Simulation summary

1. MgCdCl4, sheet, on the lattice of MgZnCl4: PBE+D3 calculated band gap 4.50 eV